Computed values

We ran r2SCAN+rVV10 on tetragonal Pb2Cs3Br7 [#139] and found that its formation energy is -1.55 eV atom⁻¹.